* TaHfK2ON3 (Pbca), temperature: 300: Boltzmann equation in PET-MAD, on a structure that the potential relaxed and DFT didn't MLIP-BTE ⟨κ_lat⟩ at 300 K 1.30 W m-1 K-1, directionally averaged lattice thermal conductivity κ_L of the isotopically pure crystal at 300 K from the phonon BTE with an ML potential 1.30 W m-1 K-1, mode-averaged relative phonon linewidth ⟨Γ/ω⟩ (MLFF + BTE, 300 K) 4.33 %, MLIP-BTE fraction of phonon thermal conductivity arising from intermode tunneling at 300 K 36.30 %, MLIP-BTE ratio of four-phonon to total scattering for heat-conducting modes at T = 300 K 15.3 %, MLIP-BTE mean free path Λ_50 at 50% thermal conductivity accumulation at 300 K 8.3 nm
* Ba3Lu2Sc2O9 (R-3), temperature: 300: Boltzmann equation in PET-MAD, on a structure that the potential relaxed and DFT didn't MLIP-BTE ⟨κ_lat⟩ at 300 K 2.17 W m-1 K-1, κ_L along the highest-κ_L direction (BTE, MLIP, 300 K) 2.49 W m-1 K-1, Boltzmann-transport lattice thermal conductivity κ_l along the poorest-conducting direction at 300 K from a machine-learned force field 2.01 W m-1 K-1, highest-to-lowest directional ratio of lattice thermal conductivity κ_l at 300 K obtained by solving the BTE with a machine learning potential (MLP) 1.24, directionally averaged lattice thermal conductivity κ_L of the isotopically pure crystal at 300 K from the phonon BTE with an ML potential 2.18 W m-1 K-1, mode-averaged relative phonon linewidth ⟨Γ/ω⟩ (MLFF + BTE, 300 K) 3.71 %
* Cs4RbSiBiAs2 (P2_1/m), temperature: 300: Boltzmann equation in PET-MAD, on a structure that the potential relaxed and DFT didn't MLIP-BTE ⟨κ_lat⟩ at 300 K 0.24 W m-1 K-1, κ_L along the highest-κ_L direction (BTE, MLIP, 300 K) 0.33 W m-1 K-1, Boltzmann-transport lattice thermal conductivity κ_l along the poorest-conducting direction at 300 K from a machine-learned force field 0.18 W m-1 K-1, highest-to-lowest directional ratio of lattice thermal conductivity κ_l at 300 K obtained by solving the BTE with a machine learning potential (MLP) 1.82, directionally averaged lattice thermal conductivity κ_L of the isotopically pure crystal at 300 K from the phonon BTE with an ML potential 0.27 W m-1 K-1, mode-averaged relative phonon linewidth ⟨Γ/ω⟩ (MLFF + BTE, 300 K) 5.88 %
* TiAl2MgO6 (R3), temperature: 300: Boltzmann equation in PET-MAD, on a structure that the potential relaxed and DFT didn't MLIP-BTE ⟨κ_lat⟩ at 300 K 12.66 W m-1 K-1, κ_L along the highest-κ_L direction (BTE, MLIP, 300 K) 13.30 W m-1 K-1, Boltzmann-transport lattice thermal conductivity κ_l along the poorest-conducting direction at 300 K from a machine-learned force field 11.37 W m-1 K-1, highest-to-lowest directional ratio of lattice thermal conductivity κ_l at 300 K obtained by solving the BTE with a machine learning potential (MLP) 1.17, directionally averaged lattice thermal conductivity κ_L of the isotopically pure crystal at 300 K from the phonon BTE with an ML potential 12.75 W m-1 K-1, mode-averaged relative phonon linewidth ⟨Γ/ω⟩ (MLFF + BTE, 300 K) 1.37 %
* MnBiPbO4 (P2_1/c), temperature: 300: Boltzmann equation in PET-OMat, on a structure that the potential relaxed and DFT didn't MLIP-BTE ⟨κ_lat⟩ at 300 K 1.00 W m-1 K-1, κ_L along the highest-κ_L direction (BTE, MLIP, 300 K) 1.36 W m-1 K-1, Boltzmann-transport lattice thermal conductivity κ_l along the poorest-conducting direction at 300 K from a machine-learned force field 0.75 W m-1 K-1, highest-to-lowest directional ratio of lattice thermal conductivity κ_l at 300 K obtained by solving the BTE with a machine learning potential (MLP) 1.82, directionally averaged lattice thermal conductivity κ_L of the isotopically pure crystal at 300 K from the phonon BTE with an ML potential 1.00 W m-1 K-1, mode-averaged relative phonon linewidth ⟨Γ/ω⟩ (MLFF + BTE, 300 K) 4.57 %
* cadmium tetraphosphide (P2_1/c), temperature: 300: Boltzmann equation in PET-MAD, on a structure that the potential relaxed and DFT didn't MLIP-BTE ⟨κ_lat⟩ at 300 K 1.19 W m-1 K-1, κ_L along the highest-κ_L direction (BTE, MLIP, 300 K) 1.50 W m-1 K-1, Boltzmann-transport lattice thermal conductivity κ_l along the poorest-conducting direction at 300 K from a machine-learned force field 0.84 W m-1 K-1, highest-to-lowest directional ratio of lattice thermal conductivity κ_l at 300 K obtained by solving the BTE with a machine learning potential (MLP) 1.78, directionally averaged lattice thermal conductivity κ_L of the isotopically pure crystal at 300 K from the phonon BTE with an ML potential 1.20 W m-1 K-1, mode-averaged relative phonon linewidth ⟨Γ/ω⟩ (MLFF + BTE, 300 K) 3.86 %
* Nb3HfO6 (R-3), temperature: 300, grain: 50: Boltzmann equation in PET-MAD, on a structure that the potential relaxed and DFT didn't MLIP-BTE ⟨κ_lat⟩ at 300 K 8.06 W m-1 K-1, κ_L along the highest-κ_L direction (BTE, MLIP, 300 K) 9.58 W m-1 K-1, Boltzmann-transport lattice thermal conductivity κ_l along the poorest-conducting direction at 300 K from a machine-learned force field 7.30 W m-1 K-1, highest-to-lowest directional ratio of lattice thermal conductivity κ_l at 300 K obtained by solving the BTE with a machine learning potential (MLP) 1.31, directionally averaged lattice thermal conductivity κ_L of the isotopically pure crystal at 300 K from the phonon BTE with an ML potential 8.07 W m-1 K-1, mode-averaged relative phonon linewidth ⟨Γ/ω⟩ (MLFF + BTE, 300 K) 1.33 %
* PtNiZnO4 (Imma), temperature: 300, grain: 50: Boltzmann equation in PET-OMat, on a structure that the potential relaxed and DFT didn't MLIP-BTE ⟨κ_lat⟩ at 300 K 28.42 W m-1 K-1, κ_L along the highest-κ_L direction (BTE, MLIP, 300 K) 39.03 W m-1 K-1, Boltzmann-transport lattice thermal conductivity κ_l along the poorest-conducting direction at 300 K from a machine-learned force field 20.40 W m-1 K-1, highest-to-lowest directional ratio of lattice thermal conductivity κ_l at 300 K obtained by solving the BTE with a machine learning potential (MLP) 1.91, directionally averaged lattice thermal conductivity κ_L of the isotopically pure crystal at 300 K from the phonon BTE with an ML potential 29.07 W m-1 K-1, mode-averaged relative phonon linewidth ⟨Γ/ω⟩ (MLFF + BTE, 300 K) 0.87 %
* Cd3Cu6As4S12 (R3), temperature: 300: Boltzmann equation in PET-MAD, on a structure that the potential relaxed and DFT didn't MLIP-BTE ⟨κ_lat⟩ at 300 K 1.79 W m-1 K-1, κ_L along the highest-κ_L direction (BTE, MLIP, 300 K) 1.99 W m-1 K-1, Boltzmann-transport lattice thermal conductivity κ_l along the poorest-conducting direction at 300 K from a machine-learned force field 1.68 W m-1 K-1, highest-to-lowest directional ratio of lattice thermal conductivity κ_l at 300 K obtained by solving the BTE with a machine learning potential (MLP) 1.19, directionally averaged lattice thermal conductivity κ_L of the isotopically pure crystal at 300 K from the phonon BTE with an ML potential 1.79 W m-1 K-1, mode-averaged relative phonon linewidth ⟨Γ/ω⟩ (MLFF + BTE, 300 K) 3.90 %
* NiMgO2 (P4/mmm), temperature: 300, grain: 20: Boltzmann equation in PET-OMat, on a structure that the potential relaxed and DFT didn't (remark: without scattering by spins) MLIP-BTE ⟨κ_lat⟩ at 300 K 32.74 W m-1 K-1, κ_L along the highest-κ_L direction (BTE, MLIP, 300 K) 33.97 W m-1 K-1, Boltzmann-transport lattice thermal conductivity κ_l along the poorest-conducting direction at 300 K from a machine-learned force field 30.26 W m-1 K-1, highest-to-lowest directional ratio of lattice thermal conductivity κ_l at 300 K obtained by solving the BTE with a machine learning potential (MLP) 1.12, directionally averaged lattice thermal conductivity κ_L of the isotopically pure crystal at 300 K from the phonon BTE with an ML potential 33.98 W m-1 K-1, phonon thermal conductivity along a at 300 K from the BTE with MLIP force constants 33.97 W m-1 K-1
* BiTlRb2Te3 (P2_13), temperature: 300: Boltzmann equation in PET-MAD, on a structure that the potential relaxed and DFT didn't MLIP-BTE ⟨κ_lat⟩ at 300 K 0.31 W m-1 K-1, κ_L along the highest-κ_L direction (BTE, MLIP, 300 K) 0.31 W m-1 K-1, Boltzmann-transport lattice thermal conductivity κ_l along the poorest-conducting direction at 300 K from a machine-learned force field 0.31 W m-1 K-1, highest-to-lowest directional ratio of lattice thermal conductivity κ_l at 300 K obtained by solving the BTE with a machine learning potential (MLP) 1.00, directionally averaged lattice thermal conductivity κ_L of the isotopically pure crystal at 300 K from the phonon BTE with an ML potential 0.31 W m-1 K-1, mode-averaged relative phonon linewidth ⟨Γ/ω⟩ (MLFF + BTE, 300 K) 5.07 %
* VCuO2 (R-3m), temperature: 300: Boltzmann equation in PET-OMat, on a structure that the potential relaxed and DFT didn't MLIP-BTE ⟨κ_lat⟩ at 300 K 17.61 W m-1 K-1, κ_L along the highest-κ_L direction (BTE, MLIP, 300 K) 24.70 W m-1 K-1, Boltzmann-transport lattice thermal conductivity κ_l along the poorest-conducting direction at 300 K from a machine-learned force field 14.07 W m-1 K-1, highest-to-lowest directional ratio of lattice thermal conductivity κ_l at 300 K obtained by solving the BTE with a machine learning potential (MLP) 1.76, directionally averaged lattice thermal conductivity κ_L of the isotopically pure crystal at 300 K from the phonon BTE with an ML potential 17.76 W m-1 K-1, mode-averaged relative phonon linewidth ⟨Γ/ω⟩ (MLFF + BTE, 300 K) 5.86 %
* Na4Tl4Al6Si6O24ClF (P23), temperature: 300: Boltzmann equation in PET-MAD, on a structure that the potential relaxed and DFT didn't MLIP-BTE ⟨κ_lat⟩ at 300 K 0.98 W m-1 K-1, κ_L along the highest-κ_L direction (BTE, MLIP, 300 K) 0.98 W m-1 K-1, Boltzmann-transport lattice thermal conductivity κ_l along the poorest-conducting direction at 300 K from a machine-learned force field 0.98 W m-1 K-1, highest-to-lowest directional ratio of lattice thermal conductivity κ_l at 300 K obtained by solving the BTE with a machine learning potential (MLP) 1.00, directionally averaged lattice thermal conductivity κ_L of the isotopically pure crystal at 300 K from the phonon BTE with an ML potential 0.98 W m-1 K-1, mode-averaged relative phonon linewidth ⟨Γ/ω⟩ (MLFF + BTE, 300 K) 6.92 %
* ScTlTe2 (P6_3/mmc), temperature: 300: Boltzmann equation in PET-MAD, on a structure that the potential relaxed and DFT didn't MLIP-BTE ⟨κ_lat⟩ at 300 K 1.12 W m-1 K-1, κ_L along the highest-κ_L direction (BTE, MLIP, 300 K) 1.36 W m-1 K-1, Boltzmann-transport lattice thermal conductivity κ_l along the poorest-conducting direction at 300 K from a machine-learned force field 0.65 W m-1 K-1, highest-to-lowest directional ratio of lattice thermal conductivity κ_l at 300 K obtained by solving the BTE with a machine learning potential (MLP) 2.10, directionally averaged lattice thermal conductivity κ_L of the isotopically pure crystal at 300 K from the phonon BTE with an ML potential 1.12 W m-1 K-1, mode-averaged relative phonon linewidth ⟨Γ/ω⟩ (MLFF + BTE, 300 K) 3.88 %
* CaBa2Sb2 (Pnma), temperature: 300: Boltzmann equation in PET-MAD, on a structure that the potential relaxed and DFT didn't MLIP-BTE ⟨κ_lat⟩ at 300 K 0.46 W m-1 K-1, κ_L along the highest-κ_L direction (BTE, MLIP, 300 K) 0.57 W m-1 K-1, Boltzmann-transport lattice thermal conductivity κ_l along the poorest-conducting direction at 300 K from a machine-learned force field 0.36 W m-1 K-1, highest-to-lowest directional ratio of lattice thermal conductivity κ_l at 300 K obtained by solving the BTE with a machine learning potential (MLP) 1.59, directionally averaged lattice thermal conductivity κ_L of the isotopically pure crystal at 300 K from the phonon BTE with an ML potential 0.47 W m-1 K-1, mode-averaged relative phonon linewidth ⟨Γ/ω⟩ (MLFF + BTE, 300 K) 5.20 %
* iron antimonate (I4_1md), temperature: 300: Boltzmann equation in PET-OMat, on a structure that the potential relaxed and DFT didn't MLIP-BTE ⟨κ_lat⟩ at 300 K 20.01 W m-1 K-1, κ_L along the highest-κ_L direction (BTE, MLIP, 300 K) 24.89 W m-1 K-1, Boltzmann-transport lattice thermal conductivity κ_l along the poorest-conducting direction at 300 K from a machine-learned force field 17.56 W m-1 K-1, highest-to-lowest directional ratio of lattice thermal conductivity κ_l at 300 K obtained by solving the BTE with a machine learning potential (MLP) 1.42, directionally averaged lattice thermal conductivity κ_L of the isotopically pure crystal at 300 K from the phonon BTE with an ML potential 20.11 W m-1 K-1, mode-averaged relative phonon linewidth ⟨Γ/ω⟩ (MLFF + BTE, 300 K) 1.12 %
* GaNaGeSi2As2 (R3m), temperature: 300: Boltzmann equation in PET-MAD, on a structure that the potential relaxed and DFT didn't MLIP-BTE ⟨κ_lat⟩ at 300 K 7.80 W m-1 K-1, κ_L along the highest-κ_L direction (BTE, MLIP, 300 K) 10.87 W m-1 K-1, Boltzmann-transport lattice thermal conductivity κ_l along the poorest-conducting direction at 300 K from a machine-learned force field 1.66 W m-1 K-1, highest-to-lowest directional ratio of lattice thermal conductivity κ_l at 300 K obtained by solving the BTE with a machine learning potential (MLP) 6.56, directionally averaged lattice thermal conductivity κ_L of the isotopically pure crystal at 300 K from the phonon BTE with an ML potential 8.02 W m-1 K-1, mode-averaged relative phonon linewidth ⟨Γ/ω⟩ (MLFF + BTE, 300 K) 1.05 %
* CaTiWFeCoAs3 (P3m1), temperature: 300: Boltzmann equation in PET-MAD, on a structure that the potential relaxed and DFT didn't MLIP-BTE ⟨κ_lat⟩ at 300 K 9.18 W m-1 K-1, κ_L along the highest-κ_L direction (BTE, MLIP, 300 K) 11.78 W m-1 K-1, Boltzmann-transport lattice thermal conductivity κ_l along the poorest-conducting direction at 300 K from a machine-learned force field 3.99 W m-1 K-1, highest-to-lowest directional ratio of lattice thermal conductivity κ_l at 300 K obtained by solving the BTE with a machine learning potential (MLP) 2.95, directionally averaged lattice thermal conductivity κ_L of the isotopically pure crystal at 300 K from the phonon BTE with an ML potential 9.26 W m-1 K-1, mode-averaged relative phonon linewidth ⟨Γ/ω⟩ (MLFF + BTE, 300 K) 0.66 %
* Al2TlNaO4 (Pbca), temperature: 300: Boltzmann equation in PET-MAD, on a structure that the potential relaxed and DFT didn't MLIP-BTE ⟨κ_lat⟩ at 300 K 1.90 W m-1 K-1, κ_L along the highest-κ_L direction (BTE, MLIP, 300 K) 2.00 W m-1 K-1, Boltzmann-transport lattice thermal conductivity κ_l along the poorest-conducting direction at 300 K from a machine-learned force field 1.76 W m-1 K-1, highest-to-lowest directional ratio of lattice thermal conductivity κ_l at 300 K obtained by solving the BTE with a machine learning potential (MLP) 1.13, directionally averaged lattice thermal conductivity κ_L of the isotopically pure crystal at 300 K from the phonon BTE with an ML potential 1.90 W m-1 K-1, mode-averaged relative phonon linewidth ⟨Γ/ω⟩ (MLFF + BTE, 300 K) 3.69 %
* Bi4AlGaCs4 (Pnma), temperature: 300: Boltzmann equation in PET-MAD, on a structure that the potential relaxed and DFT didn't MLIP-BTE ⟨κ_lat⟩ at 300 K 0.24 W m-1 K-1, κ_L along the highest-κ_L direction (BTE, MLIP, 300 K) 0.27 W m-1 K-1, Boltzmann-transport lattice thermal conductivity κ_l along the poorest-conducting direction at 300 K from a machine-learned force field 0.22 W m-1 K-1, highest-to-lowest directional ratio of lattice thermal conductivity κ_l at 300 K obtained by solving the BTE with a machine learning potential (MLP) 1.24, directionally averaged lattice thermal conductivity κ_L of the isotopically pure crystal at 300 K from the phonon BTE with an ML potential 0.25 W m-1 K-1, mode-averaged relative phonon linewidth ⟨Γ/ω⟩ (MLFF + BTE, 300 K) 3.20 %
* Ba2C3 (C2/m), temperature: 300: Boltzmann equation in PET-MAD, on a structure that the potential relaxed and DFT didn't MLIP-BTE ⟨κ_lat⟩ at 300 K 6.47 W m-1 K-1, κ_L along the highest-κ_L direction (BTE, MLIP, 300 K) 7.61 W m-1 K-1, Boltzmann-transport lattice thermal conductivity κ_l along the poorest-conducting direction at 300 K from a machine-learned force field 5.60 W m-1 K-1, highest-to-lowest directional ratio of lattice thermal conductivity κ_l at 300 K obtained by solving the BTE with a machine learning potential (MLP) 1.36, directionally averaged lattice thermal conductivity κ_L of the isotopically pure crystal at 300 K from the phonon BTE with an ML potential 6.58 W m-1 K-1, mode-averaged relative phonon linewidth ⟨Γ/ω⟩ (MLFF + BTE, 300 K) 1.74 %
* Nb6MgO16 (P1), temperature: 300: Boltzmann equation in PET-MAD, on a structure that the potential relaxed and DFT didn't MLIP-BTE ⟨κ_lat⟩ at 300 K 3.29 W m-1 K-1, κ_L along the highest-κ_L direction (BTE, MLIP, 300 K) 4.18 W m-1 K-1, Boltzmann-transport lattice thermal conductivity κ_l along the poorest-conducting direction at 300 K from a machine-learned force field 2.37 W m-1 K-1, highest-to-lowest directional ratio of lattice thermal conductivity κ_l at 300 K obtained by solving the BTE with a machine learning potential (MLP) 1.76, directionally averaged lattice thermal conductivity κ_L of the isotopically pure crystal at 300 K from the phonon BTE with an ML potential 3.29 W m-1 K-1, mode-averaged relative phonon linewidth ⟨Γ/ω⟩ (MLFF + BTE, 300 K) 2.89 %
* BeCsP (Pnma), temperature: 300: Boltzmann equation in PET-MAD, on a structure that the potential relaxed and DFT didn't MLIP-BTE ⟨κ_lat⟩ at 300 K 3.78 W m-1 K-1, κ_L along the highest-κ_L direction (BTE, MLIP, 300 K) 10.02 W m-1 K-1, Boltzmann-transport lattice thermal conductivity κ_l along the poorest-conducting direction at 300 K from a machine-learned force field 0.65 W m-1 K-1, highest-to-lowest directional ratio of lattice thermal conductivity κ_l at 300 K obtained by solving the BTE with a machine learning potential (MLP) 15.53, directionally averaged lattice thermal conductivity κ_L of the isotopically pure crystal at 300 K from the phonon BTE with an ML potential 3.78 W m-1 K-1, mode-averaged relative phonon linewidth ⟨Γ/ω⟩ (MLFF + BTE, 300 K) 3.60 %
* AgAsS2 (R-3), temperature: 300: Boltzmann equation in PET-MAD, on a structure that the potential relaxed and DFT didn't MLIP-BTE ⟨κ_lat⟩ at 300 K 0.48 W m-1 K-1, κ_L along the highest-κ_L direction (BTE, MLIP, 300 K) 0.53 W m-1 K-1, Boltzmann-transport lattice thermal conductivity κ_l along the poorest-conducting direction at 300 K from a machine-learned force field 0.39 W m-1 K-1, highest-to-lowest directional ratio of lattice thermal conductivity κ_l at 300 K obtained by solving the BTE with a machine learning potential (MLP) 1.34, directionally averaged lattice thermal conductivity κ_L of the isotopically pure crystal at 300 K from the phonon BTE with an ML potential 0.48 W m-1 K-1, mode-averaged relative phonon linewidth ⟨Γ/ω⟩ (MLFF + BTE, 300 K) 6.47 %